Simulation summary

We ran r2SCAN+rVV10 on Cs<sub>6</sub>NbSb<sub>3</sub> [P2<sub>1</sub>/m] and found that its bulk modulus is 16 GPa.

We ran r²SCAN on K2ZnNiO4 [P2/c] and found that its bulk modulus is 119 GPa.

We ran PBEsol on TaNi12Si3 [Im-3m] and found that its bulk modulus is 240 GPa.

When Tm<sub>2</sub>ZrNi<sub>2</sub> [P-1] is calculated with r²SCAN, the bulk modulus is 83 GPa.

We ran r2SCAN+rVV10 on CsLa2PS2 [R-3m] and found that its bulk modulus is 50 GPa.

When LiNbO3-type LiReO<sub>3</sub> is calculated with r²SCAN, the bulk modulus is 151 GPa.

When Sc<sub>2</sub>CuAl<sub>3</sub> [R-3m] is calculated with r²SCAN, the bulk modulus is 100 GPa.

When CdSb2O6 [P-31m] is calculated with r2SCAN+rVV10, the bulk modulus is 135 GPa.